At the DFT (r2SCAN) level, a neutral Ru vacancy in La2Ru2GeSi (P4mm) (24-atom cell) shows an electronic DOS in a window of about ±0.4 eV centered on the Fermi energy of 0.696 states/eV per atom.
According to DFT (r2SCAN), copper substituting for platinum (Cu_Pt) (site 2 of 3) in Ca2MgPt4Ge3 (C222, no. 21) (1 out of 12) (remark: doubtful: the cells may differ in a second way, such as a distortion that only some of them made, so their differences needn't come from the stated change) has an electronic DOS in a window of about ±0.4 eV centered on the Fermi energy of 0.470 states/eV per atom.
According to hybrid DFT (HSE06), arsenic substituting for indium (As_In) in CsCl-type PdIn (1 out of 16) has an electronic DOS in a window of about ±0.4 eV centered on the Fermi energy of 0.269 states/eV per atom.
At the BEEF-vdW level, a neutral Ba interstitial in BaNbAs (P4/nmm) (48-atom cell) shows an electronic DOS in a window of about ±0.4 eV centered on the Fermi energy of 0.519 states/eV per atom.
According to rVV10, a neutral missing selenium atom (V_Se) (site 3 of 3) in Zr2TiSe6 (P-3m1, no. 164) (supercell size: 36 atoms) has an electronic DOS in a window of about ±0.4 eV centered on the Fermi energy of 0.432 states/eV per atom.
At the DFT (r2SCAN) level, a neutral scandium-on-palladium antisite (Sc_Pd) in Sc4RhPt2Pd (R-3m, no. 166) (supercell size: 32 atoms) shows an electronic DOS in a window of about ±0.4 eV centered on the Fermi energy of 0.720 states/eV per atom.
At the DFT (r2SCAN) level, nickel substituting for palladium (Ni_Pd) (next to 8 Pd, 2 Pt and 2 Rh) in RhPtPd6 (P4/mmm, no. 123) (1 out of 24) shows an electronic DOS in a window of about ±0.4 eV centered on the Fermi energy of 1.267 states/eV per atom, a spin polarisation near the Fermi level of -29.49 % and a maximum atom-resolved spin moment of 1.273 μ_B.
At the rVV10 level, silver substituting for platinum (Ag_Pt) (site 1 of 3) in Na3Pt10Si5 (R32, no. 155) (1 out of 20) shows an electronic DOS in a window of about ±0.4 eV centered on the Fermi energy of 0.316 states/eV per atom.
According to optB86b-vdW, VSiSb (P4/nmm, no. 129) has an electronic DOS in a window of about ±0.4 eV centered on the Fermi energy of 0.307 states/eV per atom.
At the DFT (LDA) level, oxygen substituting for carbon (O_C) (site 1 of 2) in Ti5V2C3 (R-3m, no. 166) (1 out of 12) (remark: doubtful: the cells may differ in a second way, such as a distortion that only some of them made, so their differences needn't come from the stated change) shows an electronic DOS in a window of about ±0.4 eV centered on the Fermi energy of 0.844 states/eV per atom.
According to r2SCAN+D3(BJ)-ATM, Sr2PdCu3Sn4 (P-4m2, no. 115) has an electronic DOS in a window of about ±0.4 eV centered on the Fermi energy of 0.410 states/eV per atom.
According to DFT (r2SCAN), a neutral native indium interstitial (In_i) in In9Sn2Bi (P4/mmm, no. 123) (supercell size: 24 atoms) (remark: doubtful) has an electronic DOS in a window of about ±0.4 eV centered on the Fermi energy of 0.438 states/eV per atom.
According to PBEsol+SOC, Fe8Co5Ni3 (P4mm, no. 99) has an electronic DOS in a window of about ±0.4 eV centered on the Fermi energy of 1.102 states/eV per atom, a maximum atom-resolved spin moment of 2.770 μ_B and a magnitude of the largest atomic orbital magnetic moment of 0.071 μ_B.
According to hybrid DFT (HSE06), Ta2RuAl3 (P63/mmc, no. 194) has an electronic DOS in a window of about ±0.4 eV centered on the Fermi energy of 0.507 states/eV per atom.
At the DFT (r2SCAN) level, lead substituting for indium (Pb_In) in MgRh3In2 (P4/mmm, no. 123) (1 out of 8) (remark: doubtful: the average over energy may be far from the value at the Fermi level itself, and can even change the other way) shows an electronic DOS in a window of about ±0.4 eV centered on the Fermi energy of 0.283 states/eV per atom.
At the OFR2 level, Sr3Al2Si2 (Immm, no. 71) shows an electronic DOS in a window of about ±0.4 eV centered on the Fermi energy of 0.325 states/eV per atom.
According to hybrid DFT (HSE06), hafnium substituting for zirconium (Hf_Zr) in Zr2PtSi2 (C2/m, no. 12) (1 out of 14) has an electronic DOS in a window of about ±0.4 eV centered on the Fermi energy of 0.410 states/eV per atom.
According to DFT (r2SCAN), Co substituting for Mn (3-fold site) in Mn23C6 (Fm-3m) (1 in 23) (remark: doubtful) has an electronic DOS in a window of about ±0.4 eV centered on the Fermi energy of 0.702 states/eV per atom, a spin polarisation near the Fermi level of 0.99 %, a net spin magnetisation per cell of 23.84 μ_B and a maximum atom-resolved spin moment of 3.623 μ_B.
At the HISS level, Zr3GaO (Cmcm, no. 63) shows an electronic DOS in a window of about ±0.4 eV centered on the Fermi energy of 0.392 states/eV per atom.
According to DFT (r2SCAN), gallium substituting for zinc (Ga_Zn) (4-fold site) in Sr2Zn3InAl4 (C222, no. 21) (1 out of 9) has an electronic DOS in a window of about ±0.4 eV centered on the Fermi energy of 0.303 states/eV per atom.
According to DFT (PBEsol), cadmium substituting for zinc (Cd_Zn) in Sc3ZnN2 (P63/mmc, no. 194) (1 out of 8) has an electronic DOS in a window of about ±0.4 eV centered on the Fermi energy of 0.514 states/eV per atom.
According to optPBE-vdW, a neutral oxygen interstitial defect (O_i) in Ca3Au8Sn3 (P-1, no. 2) (supercell size: 28 atoms) has an electronic DOS in a window of about ±0.4 eV centered on the Fermi energy of 0.361 states/eV per atom.
According to DFT (PBEsol), a neutral iridium-on-silver antisite (Ir_Ag) in Sc4Ir3Ag (R-3m, no. 166) (supercell size: 32 atoms) has an electronic DOS in a window of about ±0.4 eV centered on the Fermi energy of 0.460 states/eV per atom.
According to DFT (r2SCAN), nitrogen substituting for oxygen (N_O) (site 1 of 3) in Mn3TeO8 (C2/m, no. 12) (4.17% N doping) (remark: not the ground state) has an electronic DOS in a window of about ±0.4 eV centered on the Fermi energy of 0.143 states/eV per atom, a spin polarisation near the Fermi level of 95.70 %, a net spin magnetisation per cell of 32 μ_B and a maximum atom-resolved spin moment of 3.357 μ_B.